Simulation summary

| compound | theory | remark | thermochemical threshold energy at 0 K [eV] |
|---|---|---|---|
| electron-attachment-induced NH2 loss from gas-phase Ir(NH2)2 giving Ir(NH2)⁻ | B2GP-PLYP-D3(BJ)//ωB97X-D3(BJ) | not checked against measurements; spin-contaminated | 2.77 |
| gas-phase DEA reaction LuOF + e⁻ → LuF + O⁻ | PBE0-D3(BJ)//ωB97X-D3(BJ) | not checked against measurements | 3.73 |